the aqueous oxidation of the Ge-Ge bond of Ge(OH)2-Ge on an edge of a ten-atom cage cut from germanium and capped with H, as on a (100) face (a cluster model of germanium) by H2O2 (3 further explicit waters, etchant at 1 mol/L, one-step oxidation) was studied in r2SCAN-D4/SMD//B3LYP-D4 (remark: this method missed its lab check), where its free energy of the pre-reaction complex with respect to the isolated reactants at 25 °C equals 4.0 kJ/mol, its transition-state Gibbs free energy relative to separated reactants, formation of 2 Ge-O bonds with Ge-Ge and O-O cleavage at 25 °C equals 85.8 kJ/mol and its ΔG of the product complex vs. separated reactants (25 °C) equals -354.5 kJ/mol.
Within ωB97M-V/C-PCM//B3LYP-D4, the rupture of the Si–N bond of Si(NH<sub>2</sub>)<sub>2</sub>(OH)-NH<sub>2</sub> (a molecular model of silicon nitride) by the OH⁻ anion together with the N(CH<sub>3</sub>)<sub>4</sub>⁺ cation in water (3 more waters included explicitly, 1 mol dm⁻³ etchant with its components already associated, proceeds associatively) (remark: this method missed its lab check) is found to have a free energy of the pre-reaction complex with respect to the isolated reactants at 25 °C of -2.8 kJ/mol, a G(TS1) − G(separated reactants) for Si–O bond formation with H transfer at 25 °C of 60.3 kJ/mol, a relative Gibbs energy of intermediate 1 (adduct, 25 °C, separated reactants = 0) of 23.5 kJ/mol, a Gibbs free energy of the second transition state (H transfer) relative to the separated reactants at 25 °C of 43.9 kJ/mol, a free energy of intermediate 2 (an adduct) with respect to the isolated reactants at 25 °C of 4.4 kJ/mol and a G<sub>rel</sub> of the 3rd TS (Si–N bond scission with H transfer, T = 25 °C, zero at isolated reactants) of 9.1 kJ/mol.
the aqueous cleavage of the Ti-O bond of TiF3-OSi(OH)3 (a cluster model of a silicate of Ti) by water (3 further explicit waters, in pure water, hydrolysis) was studied in r2SCAN-D4/SMD//B3LYP-D4 (remark: this method missed its lab check; includes the metal's uptake of water; the metal may hold too few waters; forms with a further bridge, which can be much lower, were left out), where its free energy of the pre-reaction complex with respect to the isolated reactants at 25 °C equals -50.9 kJ/mol and its ΔG of the product complex vs. separated reactants (25 °C) equals -29.5 kJ/mol.
HF<sub>2</sub>⁻-mediated Ge–O bond scission in the SiGe model cluster Ge(SiH<sub>3</sub>)<sub>3</sub>-OH in water (associative pathway, 3 additional explicit waters, etchant concentration 1 mol/L) was studied in LC-ωPBE-D3(BJ)/SMD//B3LYP-D4 (remark: this method missed its lab check), where its free energy of the pre-reaction complex with respect to the isolated reactants at 25 °C equals 22.2 kJ/mol, its Gibbs free energy of the first transition state (Ge-F bond formation and 2 H transfers) relative to the separated reactants at 25 °C equals 47.2 kJ/mol, its Gibbs free energy of the intermediate (adduct) relative to the separated reactants at 25 °C equals 26.6 kJ/mol and its ΔG of the product complex vs. separated reactants (25 °C) equals 3.5 kJ/mol.
Within LC-ωPBE-D3(BJ)/SMD//B3LYP-D4, OH⁻-mediated Si–O bond scission in the SiO<sub>2</sub> model cluster Si(OSiH<sub>3</sub>)F<sub>2</sub>-OSiH<sub>3</sub> in water (associative pathway, 4 additional explicit waters, etchant concentration 1 mol/L) (remark: this method missed its lab check) is found to have a free energy of the pre-reaction complex with respect to the isolated reactants at 25 °C of 34.5 kJ/mol, a G(TS1) − G(separated reactants) for Si–O bond formation with H transfer at 25 °C of 37.8 kJ/mol, a Gibbs free energy of the intermediate (adduct) relative to the separated reactants at 25 °C of -47.2 kJ/mol, a G<sub>rel</sub>(TS2) at 25 °C (Si–O bond rupture, isolated reactants = 0) of 20.0 kJ/mol and a ΔG of the product complex vs. separated reactants (25 °C) of -38.0 kJ/mol.
Si(OH)<sub>2</sub>F–OSi(OH)<sub>3</sub> + H2O (aqueous Si–O cleavage, SiO<sub>2</sub> cluster model) (associative route in pure H₂O, 4 explicit waters in addition to the reactants) was studied in r2SCAN-D4/SMD//B3LYP-D4 (remark: this method missed its lab check), where its free energy of the pre-reaction complex with respect to the isolated reactants at 25 °C equals -6.4 kJ/mol, its G<sub>rel</sub> of the 1st TS (forming Si–O bond, 25 °C, zero at separated reactants) equals 28.4 kJ/mol, its relative Gibbs energy of intermediate 1 (adduct, 25 °C, separated reactants = 0) equals 24.4 kJ/mol, its Gibbs free energy of the second transition state (H transfer) relative to the separated reactants at 25 °C equals 29.8 kJ/mol, its free energy of intermediate 2 (an adduct) with respect to the isolated reactants at 25 °C equals 29.4 kJ/mol and its G<sub>rel</sub> of the 3rd TS (H transfer, T = 25 °C, zero at separated reactants) equals 37.0 kJ/mol.
Within ωB97M-V/C-PCM//B3LYP-D4, Si(CH<sub>3</sub>)<sub>2</sub>(OH)–OSiH<sub>3</sub> + H<sub>2</sub>F<sub>3</sub>⁻(aq) (Si–O cleavage, low-k SiCOH cluster model) (associative pathway, 3 additional explicit waters, etchant concentration 1 mol/L) (remark: this method missed its lab check) is found to have a free energy of the pre-reaction complex with respect to the isolated reactants at 25 °C of 29.2 kJ/mol, a G<sub>rel</sub> of the 1st TS (forming Si–F bond, 25 °C, zero at separated reactants) of 78.8 kJ/mol, a Gibbs free energy of the intermediate (adduct) relative to the separated reactants at 25 °C of 68.9 kJ/mol, a free energy of the second transition state (Si–O bond breaking and hydrogen transfer) with respect to the isolated reactants at 25 °C of 75.8 kJ/mol and a ΔG of the product complex vs. separated reactants (25 °C) of 24.3 kJ/mol.
aqueous HF + H<sub>3</sub>O⁺ attack on the Si-H bond of the SiGe model cluster SiH(GeH<sub>3</sub>)<sub>2</sub>-H (adduct-free direct pathway, 1 M etchant as a preformed complex, 3 added explicit waters) was studied in PBE0-D3(BJ)/SMD//B3LYP-D4 (remark: this method missed its lab check), where its free energy of the pre-reaction complex with respect to the isolated reactants at 25 °C equals 26.5 kJ/mol, its ΔG(separated reactants → TS) at 25 °C for Si–H rupture accompanied by Si–F formation and 3 H transfers equals 97.5 kJ/mol and its ΔG of the product complex vs. separated reactants (25 °C) equals -21.2 kJ/mol.
Within LC-ωPBE-D3(BJ)/SMD//B3LYP-D4, aqueous-phase Si–O bond cleavage by H2O in a Si(CH<sub>3</sub>)(OH)<sub>2</sub>-OSiH<sub>3</sub> cluster model of low-k organosilicate glass (associative route in pure H₂O, 4 explicit waters in addition to the reactants) (remark: this method missed its lab check) is found to have a free energy of the pre-reaction complex with respect to the isolated reactants at 25 °C of 14.2 kJ/mol, a Gibbs free energy of the first transition state (Si-O bond formation and 2 H transfers) relative to the separated reactants at 25 °C of 97.3 kJ/mol, a Gibbs free energy of the intermediate (adduct) relative to the separated reactants at 25 °C of 98.4 kJ/mol, a free energy of the second transition state (Si–O bond breaking and hydrogen transfer) with respect to the isolated reactants at 25 °C of 101.3 kJ/mol and a ΔG of the product complex vs. separated reactants (25 °C) of 28.3 kJ/mol.
aqueous-phase oxidation of the Si-Si bond of Si(OH)<sub>3</sub>-Si(OH)<sub>3</sub> (Si cluster model) by H<sub>2</sub>O<sub>2</sub> (3 additional explicit water molecules, 1 M etchant, stepwise oxidation) was studied in LC-ωPBE-D3(BJ)/SMD//B3LYP-D4 (remark: this method missed its lab check), where its free energy of the pre-reaction complex with respect to the isolated reactants at 25 °C equals 16.6 kJ/mol, its Gibbs free energy of the intermediate (adduct) relative to the separated reactants at 25 °C equals 78.9 kJ/mol, its ΔG(TS2) vs. separated reactants (Si–O forming, Si–Si and O–O breaking, 2 H transfers, 25 °C) equals 108.6 kJ/mol and its ΔG of the product complex vs. separated reactants (25 °C) equals -573.0 kJ/mol.
the aqueous oxidation of the Al-N bond of Al(OH)2(H2O)-NH2 (a cluster model of AlN) by Br2 (3 further explicit waters, etchant at 1 mol/L, multistep oxidation) was studied in LC-ωPBE-D3(BJ)/SMD//B3LYP-D4 (remark: this method missed its lab check; includes the metal's uptake of water; the metal may hold too few waters), where its free energy of the pre-reaction complex with respect to the isolated reactants at 25 °C equals 24.2 kJ/mol, its G<sub>rel</sub> of the 1st TS (forming N–Br bond, 25 °C, zero at separated reactants) equals 99.1 kJ/mol, its ΔG(INT1) relative to the separated reactants, bond intact and no new ligand but water on the metal, 25 °C equals 38.5 kJ/mol, its G(INT2) − G(separated reactants), bond intact, oxidant split, no new ligand other than H2O on the metal, 25 °C equals 11.6 kJ/mol and its ΔG of the product complex vs. separated reactants (25 °C) equals 7.2 kJ/mol.
the oxidation of the Si–H bond in the silicon cluster model SiH(SiH<sub>3</sub>)<sub>2</sub>–H by aqueous H<sub>2</sub>O<sub>2</sub> (4 additional explicit water molecules, 1 M etchant, stepwise oxidation) was studied in ωB97M-V/C-PCM//B3LYP-D4 (remark: this method missed its lab check), where its free energy of the pre-reaction complex with respect to the isolated reactants at 25 °C equals 33.5 kJ/mol, its Gibbs free energy of the intermediate (adduct) relative to the separated reactants at 25 °C equals 116.6 kJ/mol, its Gibbs free energy change from the free reactants to the second transition state (H–O bond forms as the Si–H and O–O bonds break) at 25 °C equals 146.3 kJ/mol and its ΔG of the product complex vs. separated reactants (25 °C) equals -380.8 kJ/mol.
Within ωB97M-V/SMD//B3LYP-D4, HF-induced Si–Si bond scission in the silicon model cluster Si(SiH<sub>3</sub>)(OH)<sub>2</sub>–SiH<sub>3</sub> in the aqueous phase (associative pathway, 4 additional explicit waters, etchant concentration 1 mol/L) (remark: this method missed its lab check) is found to have a free energy of the pre-reaction complex with respect to the isolated reactants at 25 °C of 20.6 kJ/mol, a G<sub>rel</sub> of the 1st TS (forming Si–F bond, 25 °C, zero at separated reactants) of 59.3 kJ/mol, a Gibbs free energy of the intermediate (adduct) relative to the separated reactants at 25 °C of 42.2 kJ/mol, a G(TS2) − G(separated reactants) for Si–Si breaking with 2 H transfers at 25 °C of 68.2 kJ/mol and a ΔG of the product complex vs. separated reactants (25 °C) of -113.0 kJ/mol.
the aqueous cleavage of the Si-Si bond of SiH(OH)2-SiH3 (a cluster model of silicon) by HF with H3O⁺ (3 further explicit waters, etchant at 1 mol/L, its parts already together, associative path) was studied in DLPNO-CCSD(T)/CBS//B3LYP-D4 plus ωB97M-V/SMD solvation (remark: this method missed its lab check), where its free energy of the pre-reaction complex with respect to the isolated reactants at 25 °C equals 17.4 kJ/mol, its Gibbs free energy of the first transition state (Si-F bond formation and 2 H transfers) relative to the separated reactants at 25 °C equals 76.5 kJ/mol, its relative Gibbs energy of intermediate 1 (adduct, 25 °C, separated reactants = 0) equals 55.6 kJ/mol, its free energy of the second transition state (Si–Si bond breaking) with respect to the isolated reactants at 25 °C equals 106.3 kJ/mol, its ΔG of the second intermediate vs. separated reactants (bond broken, new group bound to the center, 25 °C) equals 83.0 kJ/mol and its ΔG of the product complex vs. separated reactants (25 °C) equals -116.4 kJ/mol.
the wet-etch reaction in which aqueous HF<sub>2</sub>⁻ breaks the Ge-Ge bond of germanium modeled as a Ge(GeH<sub>3</sub>)(OH)<sub>2</sub>-GeH<sub>3</sub> cluster (associative pathway, 6 additional explicit waters, etchant concentration 1 mol/L) was studied in r2SCAN-D4/SMD//B3LYP-D4 (remark: this method missed its lab check), where its free energy of the pre-reaction complex with respect to the isolated reactants at 25 °C equals 15.1 kJ/mol, its Gibbs free energy of the first transition state (Ge-F bond formation and 2 H transfers) relative to the separated reactants at 25 °C equals 51.4 kJ/mol, its relative Gibbs energy of intermediate 1 (adduct, 25 °C, separated reactants = 0) equals 39.6 kJ/mol, its free energy of the second transition state (Ge–Ge bond breaking) with respect to the isolated reactants at 25 °C equals 114.9 kJ/mol, its ΔG of the second intermediate vs. separated reactants (bond broken, new group bound to the center, 25 °C) equals 105.5 kJ/mol and its ΔG of the product complex vs. separated reactants (25 °C) equals 9.8 kJ/mol.
the aqueous cleavage of the Al-Sb bond of AlCl2(H2O)-SbH2 (a cluster model of AlSb) by acid hydrolysis with H3O⁺ (3 further explicit waters, etchant at 1 mol/L, hydrolysis) was studied in PBE0-D3(BJ)/SMD//B3LYP-D4 (remark: this method missed its lab check; includes the metal's uptake of water; the metal may hold too few waters), where its free energy of the pre-reaction complex with respect to the isolated reactants at 25 °C equals 15.2 kJ/mol, its G<sub>rel</sub>(TS) referenced to separated reactants, Al-Sb bond cleavage plus H transfer, 25 °C equals 44.7 kJ/mol and its ΔG of the product complex vs. separated reactants (25 °C) equals -67.5 kJ/mol.